Simulation summary

A Zn atom (bonded to 4 O at 1.90 to 2.11 Å) (the lower in coupling of 2 such) in a-InGaZnO4 (cooling rate 270 K/ps) (defect-free, melt-quenched sample 2) was studied in r2SCAN meta-GGA (remark: such values missed their lab check; a learned potential made the glass), where its electric quadrupole interaction constant C_Q(⁶⁷Zn) equals -25.1 MHz and its quadrupolar asymmetry equals 0.89.